Computed values

| Formula | System | Functional | Result |
|---|---|---|---|
| GaN | Ga-site Sc next to a Ga-site vacancy (ScGa–VGa), charge -2, spin 1/2, about C1 symmetry, nucleus: Ga with 4 N at 1.92 to 1.96 Å, 1.92 Å from the atom with the most spin, the lower in isotropic coupling's size of 2 such | hybrid DFT (HSE06) | ⁶⁹Ga quadrupolar coupling constant CQ 14.5 MHz; EFG asymmetry (Vxx − Vyy)/Vzz 0.16; integrated spin magnetization in the atom's Voronoi volume -0.005 electrons; l = 0 projected spin population in the atom's PAW sphere -0.006 electrons; PAW-sphere p spin population of the atom -0.011 electrons; d-orbital spin population in the atom's PAW sphere 0.009 electrons |
| monoclinic Ga₂O₃ | Ga-site Fe next to Ga-site Si (FeGa–SiGa), charge +1, spin 5/2, on the Ga site with 4 O at a mean 1.84 Å and the Ga site with 6 O at a mean 2.00 Å, about Cs symmetry, nucleus: Ga with 4 O at 1.83 to 1.87 Å, 3.34 Å from the atom with the most spin, mean of 2 alike | r2SCAN on HSE06 geometries | ⁶⁹Ga quadrupolar coupling constant CQ 14.9 MHz; integrated spin magnetization in the atom's Voronoi volume 0.006 electrons |